Calculated properties

| formula | case | method | remark | relative enthalpy ΔH vs. the P4/mmm polymorph [meV/atom] |
|---|---|---|---|---|
| L12 CoPd3 | at 4 GPa | r²SCAN | doubtful: it includes the strain energy of another functional's geometry | 16.39 |